Compound; Space group; Functional; Result
NaMgNpCl6; P-31c; r2SCAN+rVV10; site moments (Np) 3.69 μB
Sr2CuAu3Zn4; P-4m2; DFT-r2SCAN; "states at the Fermi level per eV per atom of its element (Sr 4d) 0.54; states at the Fermi level per eV per atom of its element (Cu 3d) 0.071; states at the Fermi level per eV per atom of its element (Au 5d) 0.058; states at the Fermi level per eV per atom of its element (Zn 3d) 0.005"